## aqueous scission of the silicon–oxygen bond in Si(OH)3-OSi(OH)3 (a molecular model for SiO2) by H3PO4 in the presence of H3O⁺, 3 further explicit waters, etchant at 1 mol/L, its parts already together, associative path
r2SCAN-D4/SMD//B3LYP-D4 results
remark: this method missed its lab check; the change with temperature is unreliable
log10 of the Eyring rate per bond in s⁻¹ (80 °C, 1 mol/L of preassociated etchant): 1.9
log10 of the Eyring rate per bond in s⁻¹ (160 °C, 1 mol/L of preassociated etchant): 1.6

## wet-chemical Si-Ge bond oxidation in SiGe (SiH3-GeH3 cluster) by aqueous H2O2 containing HF, 3 further explicit waters, etchant at 1 mol/L, its parts already together, multistep oxidation
ωB97M-V/C-PCM//B3LYP-D4 results
remark: this method missed its lab check; the change with temperature is unreliable; ωB97M-V's barriers for Ge and SiGe are far above those from measured etch rates
log10 of the Eyring rate per bond in s⁻¹ (80 °C, 1 mol/L of preassociated etchant): -9.0